Computed values

Lu6In2N (Fm-3m) by PBEsol → theoretical band gap 0.00 eV
ZrPtSe4 (P2/m) by HSE06 → theoretical band gap 0.60 eV
Au5Sn (P2/m) by HSE06 (remark: doubtful) → theoretical band gap 0.00 eV; vs experimental value: Au5Sn (R32): band gap 0 eV (a metal, no gap)
FePtSe (P-3m1) by HSE06+D3(BJ) → theoretical band gap 0.00 eV